{"compound": "short-circuited stack of SrO-terminated SrRuO3(001) bottom electrode, tetragonal P4mm PbTiO3 (001) film and Ir(001) top electrode", "system": "17 cation planes terminated by TiO2, cubic perovskite SrRuO3 and fcc Ir electrodes strained to the film, abrupt, single domain, P pointing away from the top electrode, planes numbered from the top electrode", "method": "r2SCAN+rVV10", "remark": "not checked against measurements", "mean QTAIM charge of the cations in cation plane 13 [e]": 2.29, "mean QTAIM charge of the cations in cation plane 14 [e]": 1.43, "mean QTAIM charge of the cations in cation plane 15 [e]": 2.28, "mean QTAIM charge of the cations in cation plane 16 [e]": 1.42, "mean QTAIM charge of the cations in cation plane 17 [e]": 2.26}